Calculated properties

At the r2SCAN+rVV10 level, a neutral Pb atom on Ge's site in clean strained-Ge (001) surface (2×1, −3.0% in-plane strain) (A = 1.20 nm² per surface cell) (remark: this method missed its lab check; includes a rearrangement of the surface) shows a ΔE$_{seg}$ (L9 → L2), <0 favourable of -0.59 eV, an energy of the atom in the third layer under a dimer row relative to the ninth layer of -0.37 eV and an E$_{seg}$, 9th → 4th layer, under a dimer row (negative if favorable) of -0.06 eV.